I on the Te site (ITe) (6-fold site) in Sb₈Te₃ in C2/m, no. 12 (1 out of 9) was studied in optB86b-vdW (remark: doubtful: it includes the strain energy of another functional's geometry), where its substitution energy E_sub equals -0.14 eV.
Within PET-OMat-S (machine-learned potential), Cd substituting for Cu in Cu3N in Pm-3m (1 in 24) is found to have a substitution energy E_sub of 0.41 eV.
Within HSE06 hybrid DFT, Se on the As site (SeAs) (site 2 of 2) in In₅P₂As₃ in F222, no. 22 (1 out of 9) is found to have a substitution energy E_sub of 0.41 eV.
Cd on the Ga site (CdGa) in ScRu₂Ga₂ in P4/mbm, no. 127 (1 out of 12) was studied in MACE-MPA-0 (machine-learned potential), where its substitution energy E_sub equals 1.52 eV.
Sb on the P site (SbP) in Y₄PSe₂S in P2/m, no. 10 (1 out of 4) was studied in r2SCAN+D3(BJ), where its substitution energy E_sub equals 1.91 eV.
As on the W site (AsW) in BaWO₄ in C2/c, no. 15 (1 out of 4) was studied in HSE06 hybrid DFT, where its substitution energy E_sub equals 6.05 eV.
Si on the Ge site (SiGe) in kesterite Cu₂ZnGeS₄ in I4̄, no. 82 (1 out of 4) was studied in optB88-vdW (remark: doubtful: it includes the strain energy of another functional's geometry), where its substitution energy E_sub equals -0.92 eV.
Within r2SCAN+rVV10, As on the S site (AsS) (site 3 of 3) in Sn₄S₃Se₃Te₂ in Pm, no. 6 (1 out of 6) is found to have a substitution energy E_sub of 1.16 eV.